First-principles data

With DFT (r2SCAN), we obtain for 3R-MoS2 [R3m, rhombohedral] ((0001) plane strained biaxially by +1%, remaining dimensions unchanged) (remark: doubtful) an electron effective mass of 0.65 m_e. In experiments on MoS2 (P63/mmc), the electron mass is 0.85 m_e (approximate, electron-doped surface layer, density of order 1e13 cm-2, ARPES).